Computed values

[PET-OMat-S (machine-learned potential)] rhombohedral ordered AlP0.2As0.8 [R3m], under biaxial strain of -0.5% in the (0001) plane: volume = 22.8 Å³ per atom
[PET-OMAD-S (machine-learned potential)] tetragonal ordered Hf0.5Zr0.5O2 [P-4m2], +1.6% biaxial strain parallel to (110), zero out-of-plane strain: energy relative to the unstrained cell = 7.488 meV/atom, mean in-plane stress, positive in tension = 6.538 GPa
[DFT (PBEsol)] VSn2 [P6422]: formation energy = 0.06 eV per atom
[PET-OMAD-S (machine-learned potential)] NiAs-type titanium arsenide [P6_3/mmc]: lowest optical phonon at the zone centre (negative if imaginary) = 180.7 cm⁻¹
[DFT (PBEsol)] monoclinic ordered Mg0.2Zn0.8O [C2/m], uniaxial [001] strain of +2.25%, laterally clamped (remark: doubtful): hole mass (harmonic mean over directions) = 0.874 m_e
[DFT-LDA] monoclinic VMo3S6Se2 [Pm], lattice parameters set to TaMo3S6Se2 values (remark: doubtful): density of states within about 0.4 eV of the Fermi level = 0.256 states/eV per atom
[DFT (PBEsol)] CsInCl4 [P42/nmc], -0.75% biaxial strain in the (001) plane: strain normal to the (001) plane = 0.277 %
[PET-OMat-S (machine-learned potential)] HfNiSi2 [Pmma]: bulk modulus = 135 GPa